First-principles data

Mg$_{2}$ZnCd$_{2}$O$_{5}$ in Imm2
functional: HSE06 hybrid DFT
theoretical bandgap: 2.21 eV